Simulation summary

We ran r2SCAN+rVV10 on the reaction O-H* + Ru(EtCp)(NC4H4) → O-Ru(NC4H4)* + EtCpH (Ru(EtCp)(NC4H4) = (ethylcyclopentadienyl)(pyrrolyl)ruthenium) on amorphous Ta2O5 with 4.7 OH/nm² (lateral cell area: 1.27 nm²) (remark: one patch of a glass that a learned potential made; the slab has a lower form) and found that its r(Ru–O) for the bond formed, product structure is 2.01 angstrom.
When the reaction O-H* + Ru(EtCp)(NC4H4) → O-Ru(NC4H4)* + EtCpH (Ru(EtCp)(NC4H4) = (ethylcyclopentadienyl)(pyrrolyl)ruthenium) on amorphous TiO2 with 4.1 OH/nm² (lateral cell area: 1.46 nm²) is calculated with r2SCAN+rVV10 (remark: one patch of a glass that a learned potential made; other bonds change too), the r(Ru–O) for the bond formed, product structure is 1.94 angstrom.